Calculated properties

Compound; System; Theory; Remark; Formation energy in charge state +1, referenced to the H-passivated site [eV]; Formation energy in charge state 0, referenced to the H-passivated site [eV]; Formation energy in charge state -1, referenced to the H-passivated site [eV]
unsaturated three-coordinated C with three C back-bonds close to the interface of SiO2 on diamond(111); 0.9 Å into the diamond from interface 1, Fermi level at the VBM of diamond, against H2 molecules; HSE; "one site in one model; not checked against measurements"; 2.30; 2.25; 5.44